| crystal | space group | system | method | E_form [eV atom⁻¹] | lab value |
|---|---|---|---|---|---|
| Lu₂HfO₄S | Amm2 | - | r²SCAN | -3.55 | - |
| CuAu3S2 | R-3m | - | r2SCAN+rVV10 | -0.05 | - |
| LiGa₂IBr₆ | P1 | - | r2SCAN+rVV10 | -1.02 | - |
| Hf₂SbS₄Br₃ | P3̄ | - | GGA-PBE | -1.20 | - |
| ZnCoGe₂O₆ | C2/c | - | r2SCAN+U | -1.75 | - |
| PtTe₂Br₆ | P1̄ | - | r2SCAN+rVV10 | -0.38 | - |
| MgB2O4 | P21/c | - | PBE0 | -2.60 | - |
| CaO2 | P6/mmm | - | GGA-PBE | -1.25 | CaO2 (I4/mmm): formation enthalpy -157.5 kcal/mol |
| Ca₂Ge₂Bi | P4/mbm | - | r²SCAN | -0.65 | - |
| WB₂ (tungsten diboride) | Imma | - | GGA-PBE | -0.08 | - |
| manganese ruthenium phosphide Mn₂RuP₂ | P4₂/nmc | - | r²SCAN | -0.56 | - |
| sodium nickel cobalt oxide Na₃NiCo₂O₆ | C2/m | - | r²SCAN | -1.52 | - |
| rubidium gallium sulfide RbGaS₃ | P2₁/c | - | r2SCAN+rVV10 | -0.96 | - |
| PbFCl-type bismuth oxybromide | - | - | r2SCAN+rVV10 | -1.29 | formation enthalpy -297 kJ/mol |
| potassium copper platinum oxide K₂CuPtO₄ | Cmmm | - | r²SCAN | -1.11 | - |
| silver manganese selenide AgMn₂Se₃ | Cc | - | r2SCAN+rVV10 | -0.58 | - |
| Cr₃O₄ (chromium(II,III) oxide) | I4₁/amd | - | r²SCAN | -2.22 | Cr3O4 (phase not stated): formation enthalpy -1417.5 kJ/mol (298 K) |
| GdCuS2 | P21/c | - | r2SCAN+D3 | -1.62 | - |
| rubidium manganese chromium sulfide RbMnCrS₂ | Cccm | - | r²SCAN | -1.10 | - |
| sodium copper vanadium fluoride Na₂CuV₂F₁₄ | C2 | - | HSE06+D3 | -2.66 | - |
| UGaAl | P6/mmm | - | r²SCAN | -0.26 | - |
| Bi₃O₃(OH)F₂ | P1 | no spin | r²SCAN | -1.59 | - |
| Ta₂Ni₂SiP | P2₁/m | - | GGA-PBE | -0.74 | - |
| lithium boride Li₇B₂ | P6̄m2 | - | r²SCAN | -0.08 | - |